{"formula": "InTe", "case": "Zn_{In} in a sheet, 1 of 18 replaced", "xc": "PBEsol", "remark": "doubtful", "cell spin magnetic moment [Bohr magnetons]": 0.500, "largest local magnetic moment (spin contribution) [Bohr magnetons]": 0.034}
{"formula": "CrAuO2", "sg": "R-3m, rhombohedral", "case": "Zn_{Au}, 25% Zn-doped", "xc": "PBE", "remark": "doubtful: the moment doesn't fit the electron count, so bands are partly filled on this k-mesh", "cell spin magnetic moment [Bohr magnetons]": 11.29, "largest local magnetic moment (spin contribution) [Bohr magnetons]": 2.785}
{"formula": "K3SbSe4", "sg": "R3c", "case": "Sn substituting for Sb, 1 in 4", "xc": "RPBE+D3", "remark": "doubtful: the moment doesn't fit the electron count, so bands are partly filled on this k-mesh", "cell spin magnetic moment [Bohr magnetons]": 0.796, "largest local magnetic moment (spin contribution) [Bohr magnetons]": 0.128}
{"formula": "α-FeBiO3", "case": "neutral V_{Fe}, 30-atom simulation cell", "xc": "PBE", "cell spin magnetic moment [Bohr magnetons]": 0.000, "largest local magnetic moment (spin contribution) [Bohr magnetons]": 3.739}